Calculated properties

[rev-vdW-DF2] Ir(CH2CHCH2)(CH2CCH2) adsorbed on Si-terminated IrSi(011) (axes b < a < c) precovered with 15.3 Si per nm², 1.57 nm² cell (remark: the surface itself rearranges; the layer is metastable): minimum adsorbate–surface Ir–Si distance = 2.30 Å, minimum adsorbate–surface C–Si distance = 1.91 Å, maximum C–C bond distance in the adsorbate = 1.53 Å, longest Ir-C bond length in the adsorbate = 2.16 Å